Calculated properties

crystal & symmetry & functional & CBM effective mass [m_e] \\
\hline
SrV2PdSe8 & P-3 & HSE06 & 0.55 \\
monoclinic Ba₂Se₅S & C2, monoclinic & r2SCAN & 0.69 \\